{"formula": "SrSe₃", "sg": "Pc, #7", "case": "plane: (1 0 -1), donors: 10, acceptors: 10, bias: 0.3, permittivity: 13.6", "xc": "Kwant, on bands from HSE06 with spin-orbit coupling", "remark": "with a chosen permittivity of 13.6", "tunnelling current at a reverse bias of 0.3 V [log₁₀ of A/cm²]": 5.6, "tunnelling resistance at zero bias [log₁₀ of Ω cm²]": -4.6, "peak forward tunnelling current [log₁₀ of A/cm²]": 2.5}
{"formula": "Ca₂VN₃", "sg": "C2/c, #15", "xc": "Kwant, on bands from HSE06 with spin-orbit coupling", "remark": "or less", "tunnelling current at a reverse bias of 0.3 V [log₁₀ of A/cm²]": -6}